Simulation summary

According to DD-PBE0 on HSE06 geometries, an Ir substitutional on Al in wurtzite AlN (P63mc) (charge -1, spin 3/2, about C3v symmetry, nucleus: Ir with 4 N at 2.10 to 2.14 Å, part of the defect and with the most spin) (remark: transition-metal guests' couplings missed their lab check; much of the isotropic part may be the PAW potential's error; the PAW potential made test molecules' isotropic parts too large; the orbital term is left out, and may be large; the isotropic part lacks core polarization) has an isotropic ¹⁹³Ir hyperfine coupling a of -64.8 MHz.
At the HSE06 level, an Ir substitutional on Ga in hexagonal GaN (charge 0, spin 1, about Cs symmetry, nucleus: Ir with 4 N at 2.02 to 2.13 Å, part of the defect and with the most spin) (remark: transition-metal guests' couplings missed their lab check; much of the isotropic part may be the PAW potential's error; the PAW potential made test molecules' isotropic parts too large; the orbital term is left out, and may be large; the isotropic part lacks core polarization; in a test radical the isotropic part was over 25% off the all-electron value) shows an isotropic ¹⁹³Ir hyperfine coupling a of -61.7 MHz.